* monoclinic Al3BN4 [Cm]: LDA (remark: doubtful: the cell and its end members may not have kept one structure) energy of mixing from AlN and BN in the P63mc structure 233.9 meV/atom